Computed values

| Compound | Space group | System | Method | Position of the highest filled 4f level by r2SCAN+U [eV] | Position of the lowest empty 4f level by r2SCAN+U [eV] |
|---|---|---|---|---|---|
| Gd2Hg | I4/mmm | U: 5, valence: 3 | r2SCAN+U, with Gd³⁺ and U = 5 eV | -8.4 | 3.5 |
| Gd4Si3S12 | P21/c | U: 5, valence: 3 | r2SCAN+U, with Gd³⁺ and U = 5 eV | -7.2 | 4.5 |